Computed values

We ran RPBE on a (210)-oriented surface of monoclinic Al2 In2 Pd7 Pt1 (Pm) (remark: on the Pd2PtInAl side of (210), C next to Pt, O to Al and Pd) and found that its activation barrier E_a for dissociating gaseous CO2 on the surface, calculated with the RPBE functional is 0.50 eV and its RPBE transition-state energy for CO2 dissociation is 0.50 eV.
We ran RPBE on a (010)-oriented surface of orthorhombic B4 Rh2 V3 (Immm) (remark: on (010), next to Rh) and found that its activation barrier E_a for dissociating gaseous CO2 on the surface, calculated with the RPBE functional is 0.69 eV, its RPBE transition-state energy for CO2 dissociation is 0.69 eV and its dissociative chemisorption energy of CO2 with fragments on neighbouring sites at the RPBE level is 0.06 eV.
We ran RPBE on a (120)-oriented surface of orthorhombic Al1 In1 Pd3 Pt1 (Pmn21) (remark: on (120), C next to Pt, O to Al and Pd) and found that its activation barrier E_a for dissociating gaseous CO2 on the surface, calculated with the RPBE functional is 0.51 eV and its RPBE transition-state energy for CO2 dissociation is 0.51 eV.